[Stillinger-Weber (force field)] Hg5SSe4 (space group R3m): incompressibility = 55 GPa
[PBEsol] Ga3Al2N4P (space group R3m), +1% biaxial strain in the (10-10) plane, other dimensions held (remark: without LO-TO splitting): top zone-centre optical mode = 697 cm^-1
[rVV10] Cs2SnBr3ClI2 (space group Fmm2) (remark: doubtful: it includes the strain energy of another functional's geometry): formation energy = -1.5 eV/atom
[HSE06] Sn₁₁C (space group P3m1): computed band gap = 0.0 eV
[PET-OMat-S (machine-learned potential)] InAl₂Co₄Ge (space group Pmmm): V/N = 13 Å^3/atom
[r2SCAN] Cu₂PtNb (space group P4/mmm): formation energy = 0.0 eV/atom
[PBEsol] rutile-type ZrO₂: computed band gap = 3.6 eV; vs experiment: ZrO2 (phase not stated): band gap = 5.8 eV (gate oxide)
[r²SCAN+SOC] Pb₂Mg₄BaSi (space group P4/mmm): formation energy = -0.4 eV/atom
[r²SCAN+D3(BJ)] VSn2Se6 (space group R-3) (remark: not the ground state; doubtful; without LO-TO splitting): top zone-centre optical mode = 228 cm^-1
[HSEsol] NbAs (space group R3m), in the unit cell of ZrAs: average DOS within approximately ±0.2 eV of the Fermi level = 0.802 states/eV per atom, mean magnitude of the group velocity on the Fermi surface = 3.563 10⁵ m/s
[HSE06] AlCd₃ScO₆ (space group R3m), at 12 gigapascals: computed band gap = 2.1 eV
[PBEsol] GaBaN (space group P4/nmm) (remark: doubtful: the cell is unstable against strain in DFT): C11 = 72.58 GPa, C12 = 19.19 GPa, C13 = 35.33 GPa, C33 = 137.1 GPa, C44 = -32.52 GPa
[PET-MAD-S 1.6 (machine-learned potential)] InAlRaTe₄ (space group I222), under uniaxial strain of -1.2% in the [100] direction: lowest zone-center optical phonon frequency (negative if imaginary) = 19.34 cm^-1
[PET-OMat-S+D3(BJ) (machine-learned potential)] CaCsSb (space group P4/nmm) (remark: without LO-TO splitting): top zone-centre optical mode = 195 cm^-1
[HSE06] Ti₂HfN₂ (space group Immm): average DOS within approximately ±0.2 eV of the Fermi level = 0.272 states/eV per atom
[PBEsol] Pd₃CdMgSi (space group R3m), under uniaxial strain of +1.6% in the [11̄00] direction (remark: without LO-TO splitting): top zone-centre optical mode = 364 cm^-1